Task: estimate the r2SCAN with half a core hole result for an O atom (neighbours Ga at 1.91 Å (which has 4 O), Zn at 2.02 Å (4 O), In at 2.16 Å (6 O), In at 2.37 Å (6 O)) in amorphous InGaZnO_x (In/Ga/Zn molar ratio 3/2/1) (quenched structure 7, no defects, broadening of 1 eV, energy axis shifted so the ZnO peak matches experiment) (remark: such values missed their lab check; a learned potential made the glass).
Answer: E_onset (O K-edge, σ = 0.25 Mb) 531.95 eV, O K-edge XAS centroid (528–548 eV) 538.66 eV, E_peak (O K-edge XAS, peak 1 of 3) 534.0 eV, E_peak (O K-edge XAS, 2nd of 3 peaks) 536.6 eV and position of the 3rd of 3 oxygen K-edge X-ray absorption peaks 541.7 eV

Task: estimate the r2SCAN with a full core hole result for an O atom (of a hydroxyl; neighbours In at 2.18 Å (which has 5 O), In at 2.30 Å (5 O), In at 2.35 Å (6 O); H at 0.977 Å; 0.98 Å from the defect) at interstitial H (charge +1; as a hydroxyl; nearest metals In at 2.6 Å, In at 2.6 Å, In at 2.7 Å, Ga at 2.8 Å and Ga at 2.8 Å) in low-density non-crystalline InGaZnO4 (mass density 5.53 g/cm³) (remark: such values missed their lab check; a learned potential made the glass; includes a lasting rearrangement of the glass).
Answer: chemical shift of the O K absorption edge onset vs. the same atom with the defect absent 1.91 eV and centre-of-gravity shift of the O K-edge absorption spectrum with respect to the same atom in the defect-free cell 0.93 eV

Task: estimate the PBEsol + Landauer transport result for Mo at the grain boundary of a Σ3 (112)[1-10] symmetric tilt bicrystal of fcc Rh (on Rh sites, solute coverage 1.41 atoms/nm²) (remark: the same calculation in r2SCAN missed its lab check on pure metals' clean boundaries; the solute hardly binds there; the solute's site lies off the boundary plane; may not be converged).
Answer: ΔRA relative to the clean boundary 0.036 fΩ m², specific resistance 0.421 fΩ m², mean probability of electron backscattering at the interface 49.2 % and area-normalised Landauer conductance, G/A 1.167 ×10¹⁵ S/m²

Q: What does PBEsol ΔSCF on r2SCAN geometries give for substitutional Y on the Hf site complexed with substitutional Y on the Zr site (Y_Hf–Y_Zr) in Hf1 O4 Zr1 [Pc, no. 7] (polar orthorhombic phase, Hf and Zr in alternate (001) planes, charge 0, atom: O with 1 Hf at 2.01 Å, 1 Zr at 2.19 Å and 2 Y at 2.19 to 2.29 Å, 2.2 Å from the defect) (remark: such values missed their lab check)?
A: The ΔEB(O 1s) relative to the same site in the perfect lattice is -0.21 eV and the O 1s binding energy minus its site-averaged value in the defect-free lattice is 0.02 eV.

Task: estimate the HSE06 on r2SCAN+rVV10 geometries result for polar orthorhombic (Pca21) HfO2 with Sc on 6.25% of the cation sites and compensating vacancies on 1.56% of the O sites ((111) film at -2% biaxial strain, one quasi-random Hf30Sc2O63 cell, uniform polarization reversal through the tetragonal structure) (remark: the tetragonal structure is no minimum here, so the path may pass by others).
Answer: calculated band-gap energy (at the transition state) 5.54 eV

Q: What does DFT (r2SCAN) give for substitutional Y on the La site complexed with substitutional Zr on the La site (Y_La–Zr_La) in hexagonal La2O3 [P-3m1, no. 164] (defect charge +1, O site with CN = 4, host d(O–La) = 2.37–2.45 Å) (remark: such values missed their lab check, which had only other elements)?
A: The initial-state La 3d BE shift vs. pristine bulk (one atom, 3.1 Å from defect center) is 0.05 eV, the average change in lanthanum 3d binding energy from its perfect-crystal value for 2 atoms 3.6 Å from the defect center (initial-state approximation) is 0.11 eV and the average change in lanthanum 3d binding energy from its perfect-crystal value for 2 atoms 4.3 Å from the defect center (initial-state approximation) is 0.29 eV.

Q: What does binary-encounter-Bethe (BEB) theory on G0W0 levels//ωB97X-D3(BJ) give for gaseous PbBr2 (name: lead dibromide) (remark: not checked against measurements; too low, as an outer core shell is left out)?
A: The total EI cross section (10 eV) is 0.0286 Å², the total EI cross section (12 eV) is 1.39 Å², the total EI cross section (15 eV) is 4.14 Å², the total EI cross section (20 eV) is 7.65 Å², the total EI cross section (30 eV) is 11.5 Å² and the total EI cross section (50 eV) is 13.6 Å².

Task: estimate the DFT (r2SCAN) result for a Zn atom (bonded to 4 O; 2.86 Å from the defect) at interstitial H (charge -1; as a hydroxyl; nearest metals Ga at 2.3 Å, Zn at 2.6 Å, Ga at 2.6 Å, In at 2.8 Å and Zn at 2.9 Å) in amorphous InGaZnO_x (In/Ga/Zn molar ratio 1/4/1) (remark: not checked against measurements; a learned potential made the glass; metals trap two of the electrons, and in HSE06 such forms are almost never as stable as charge +1; includes a lasting rearrangement of the glass; without the cell's charged background, about 0.2 eV higher per unit of positive charge; with the core hole its sign may differ).
Answer: Zn 1s binding energy shift without final-state effects, relative to the Zn average in the defect-free film 0.10 eV and initial-state chemical shift of the Zn 1s XPS binding energy from the same atom's defect-free value 0.16 eV

Q: What does hybrid DFT (HSE06) give for substitutional B on the Si site complexed with a Si antisite on the Hf site (B_Si–Si_Hf) in zircon-type HfSiO4 (lowest-energy configuration for each charge state) (remark: not checked against measurements)?
A: The lowest principal value of the elastic dipole tensor for q = -1, EF = E_VBM (positive = expansive) is -28.3 eV, the intermediate principal double-force moment of the defect (elastic dipole, positive = expansive), charge -1, Fermi level at the top of the valence band is -20.2 eV and the maximum eigenvalue of the elastic dipole tensor Pij for q = -1 and EF = E_VBM (positive = expansive) is -7.3 eV.

Q: What does r2SCAN+rVV10 give for Sn_5/H:Si(100)-(2×1), each dimer atom singly H-capped (no reaction with the surface) (remark: this method missed its lab check; rests on an intact structure that is metastable against reacting with the surface; the flat form isn't level)?
A: The energy of the non-flat (heaped or upright) geometry referenced to the flat-lying geometry is -0.97 eV.

Task: estimate the rev-vdW-DF2 result for Si adsorbed on Pt(111) (2.1 Si atoms per nm², energetically preferred site) (remark: this method missed its lab check on pure metals).
Answer: Si adsorption energy relative to bulk Si, negative when exothermic -1.65 eV

Task: estimate the PBEsol ΔSCF on r2SCAN+rVV10 geometries result for an I atom (in I3Si; bonded to Si; one of 3 alike) of the adsorbed product of the step N-H* + SiI4 → N-SiI3* + HI on β-Si3N4 (0001) facet functionalized with NH2 at 6.0/nm² and NH at 6.0/nm² (areal coverage of 0.67 per square nanometer) (remark: its lab check passed, but had no case like this; the product may have lower forms).
Answer: BE(I 3d5/2) relative to E_vac of the surface prior to adsorption (single-line experimental calibration) 624.57 eV

Task: estimate the RPBE//rev-vdW-DF2 result for the reaction Al(iPr-amd)Cl2* → AlCl2* + iPr-amd* on Al/Cu-terminated θ-CuAl2(101) (iPr-amd: N,N'-diisopropylacetamidinate).
Answer: transition-state energy referenced to the vapour-phase reactant 1.94 eV

Task: estimate the r2SCAN+rVV10 result for the band of the symmetric Mo-O stretch of O bonded to Cu and Mo (one mode per cell) at the reacting site after the step MoO2Cl2 → MoO2Cl* + Cl* on clean Cu(111) (cell covering 0.9 square nanometres) (remark: such values missed their lab check in r2SCAN+rVV10; the product may have lower forms).
Answer: harmonic vibrational frequency 883 cm-1

Task: estimate the r2SCAN-D4/SMD//B3LYP-D4 result for the aqueous cleavage of the Ge-Si bond of GeH3-SiH3 (a cluster model of SiGe) by NH2O⁻ (3 further explicit waters, etchant at 1 mol/L, direct path with no adduct) (remark: this method missed its lab check; ωB97M-V's barriers for Ge and SiGe are far above those from measured etch rates).
Answer: overall free-energy barrier ΔG‡ (25 °C, largest climb from the reactants or any earlier minimum) 116.9 kJ/mol and log10 of the Eyring rate constant per bond (s⁻¹) at 25 °C and 1 M etchant -7.7

Task: estimate the optB88-vdW//rev-vdW-DF2 result for the reaction Ru(PhEt)(chd)* → Ru(cyclo[CH2CHCHCHCHCH])(PhEt)* + H* on Ru(10-15) precovered with 5.9 O per nm² (1.69 nm² cell, PhEt: ethylbenzene, chd: 1,3-cyclohexadiene) (remark: the same calculation in rev-vdW-DF2 missed its lab check on clean surfaces' barriers; the layer rearranges into a higher form than its reference, and a lower one may exist; the search may have missed a lower arrangement of the layer).
Answer: transition-state energy referenced to the vapour-phase reactant -3.18 eV and transition-state destabilisation relative to the clean surface, both energies referenced to the gas (positive = less stable) 1.88 eV